DFT results

We ran r2SCAN+rVV10 on a Bi_Mo center (3-fold site) in MoReS3Te in Pm (1 in 4) and found that its length of lattice vector a is 5.848 Å, its b is 3.225 Å, its c-axis lattice parameter is 13.38 Å, its ⟨d⟩ from the doped site to its 3 NNs is 2.657 Å and its volume change per atom is 5.271 %.
When TaIrAl in P-62m is calculated with r²SCAN, the length of lattice vector a is 7.432 Å and the c-axis lattice parameter is 2.921 Å.
When a Sb_W center in NiWO4 in P2/c (1 in 4) is calculated with r²SCAN (remark: not the ground state), the length of lattice vector a is 4.557 Å, the b is 5.629 Å, the c-axis lattice parameter is 4.929 Å, the ⟨d⟩ from the doped site to its 6 NNs is 2.001 Å and the volume change per atom is -0.598 %.
We ran r²SCAN on N substituting for O (1-fold site) in SrCaS2O8 in P-3m1 (1 in 24) and found that its length of lattice vector a is 5.278 Å, its c-axis lattice parameter is 7.398 Å, its average distance from the dopant site to its nearest neighbor is 1.551 Å and its volume change per atom is 0.364 %.
We ran r²SCAN on Mg2CdZn4O7 in Cm and found that its length of lattice vector a is 14.17 Å, its b is 3.267 Å and its c-axis lattice parameter is 8.028 Å.
When W substituting for In in AgInTe2 in I-42d (1 in 8) is calculated with r²SCAN, the length of lattice vector a is 6.502 Å, the c-axis lattice parameter is 12.78 Å, the ⟨d⟩ from the doped site to its 4 NNs is 2.622 Å and the volume change per atom is -0.989 %.
We ran r²SCAN on Ti4AuInC2 in P-6m2 and found that its length of lattice vector a is 3.098 Å, its c-axis lattice parameter is 13.88 Å, its density is 7.588 g/cm3, its average nearest-neighbor distance ⟨dNN⟩ is 2.323 Å and its shortest interatomic contact is 2.111 Å.
When a Bi_Te center in Mo2ReS5Te in Cm (1 in 4) is calculated with r2SCAN+D3(BJ), the length of lattice vector a is 16.92 Å, the b is 3.199 Å, the c-axis lattice parameter is 6.662 Å, the ⟨d⟩ from the doped site to its 3 NNs is 2.843 Å and the volume change per atom is 0.457 %.
We ran PBEsol on MnSn4 in Fmmm and found that its length of lattice vector a is 6.218 Å, its b is 6.275 Å and its c-axis lattice parameter is 12.19 Å.
We ran r²SCAN on PbSn4S5 in I4 and found that its length of lattice vector a is 9.262 Å and its c-axis lattice parameter is 5.915 Å.
We ran r²SCAN on Pt13Ag3 in Amm2 and found that its length of lattice vector a is 7.921 Å, its b is 7.963 Å and its c-axis lattice parameter is 7.895 Å.
We ran r²SCAN on a Zn_Fe center (site 2 of 4) in Y3TiFe8 in Cm (1 in 24) (remark: doubtful) and found that its length of lattice vector a is 8.877 Å, its b is 5.123 Å, its c-axis lattice parameter is 8.919 Å, its ⟨d⟩ from the doped site to its 6 NNs is 2.674 Å and its volume change per atom is 0.784 %.